Formula & System & Method & Calculated band gap E_g [eV] & observed \\
\hline
B1 lead sulphide & +3.6% equibiaxial strain in (001) & GW (G₀W₀@PBE) & 0.91 & unstrained PbS (Fm-3m): band gap = 0.41 eV (direct) \\